DFT results

At the PBEsol level, Zn substituting for Ga in Zr4GaGe7 in C2 (1 in 4) shows a substitutional energy of 0.43 eV.
At the HSE06 level, a Mn-for-Ti substitution in LiNbO3-type zinc metatitanate (1-in-8 replacement) shows a calculated largest Eg near the Fermi energy of 3.408 eV, a calculated HOMO-LUMO gap of 3.408 eV, a total magnetic moment per cell of 3 Bohr magnetons and a maximum local spin moment of 2.736 Bohr magnetons. Measurements on undoped ZnTiO3 (R-3) find a band gap of 3.1 eV.
According to MGGAC, the (101) face of Ti2Ta2NbRu5 in P4/mmm, No. 123 (12.0-Å-thick slab) has a N(E) within ~0.2 eV of EF of 0.656 states/eV per atom.
According to r²SCAN, N substituting for O (next to 3 Li and 3 Nb) in Li3NbO4 in I-43m (1 in 16) has a calculated largest Eg near the Fermi energy of 2.497 eV and a calculated HOMO-LUMO gap of 1.107 eV.
According to r²SCAN, PtAu3B4 in C222, No. 21 has a N(E) within ~0.4 eV of EF of 0.257 states/eV per atom.
According to r2SCAN+D3(BJ), a P-for-Se substitution in ZrGeSeTe3 in Cmc21, No. 36 (1-in-6 replacement) has a calculated largest Eg near the Fermi energy of 0.546 eV and a calculated HOMO-LUMO gap of 0.000 eV.
According to r²SCAN, the (110) face of Nb4W3Mo4 in C2/m, No. 12 (13.3-Å-thick slab) has a surface energy γ of 3.08 J/m^2.
At the LDA level, Al2O3 in C2/c (remark: doubtful: it includes the strain energy of another functional's geometry) shows a formation energy from the elements of -3.30 eV atom⁻¹. In the lab, Al2O3 (phase not stated) shows a formation enthalpy of -1669.8 kJ/mol (298 K).
According to HSE06, an Ag-for-Cd substitution (site 1 of 3) in MgCd3Hg2Te6 in P3m1, No. 156 (1-in-9 replacement) has a calculated HOMO-LUMO gap of 0.000 eV.
At the PBEsol level, a C-for-N substitution (site 2 of 3) in Mg3CrN4 in Pmn21, No. 31 (1-in-16 replacement) shows a total magnetic moment per cell of 1 Bohr magnetons and a maximum local spin moment of 0.302 Bohr magnetons.
At the PBEsol+SOC level, Co3Al in P-6m2, No. 187 shows a N(E) within ~0.2 eV of EF of 0.774 states/eV per atom, a maximum local spin moment of 1.613 Bohr magnetons and a largest magnitude of the atomic orbital moment μL of 0.058 Bohr magnetons.
At the SG4 level, the (10-10) face of CaBi in P63/mmc, No. 194 (16.8-Å-thick slab) (remark: doubtful) shows a work function of 2.77 eV.